Computed values

Task: estimate the DFT (PBEsol) result for MgN2O6 in Pa-3.
Answer: bulk modulus 39 GPa

Q: What does r2SCAN meta-GGA give for Zn6PdRh7Te in Pmm2?
A: The bulk modulus is 184 GPa.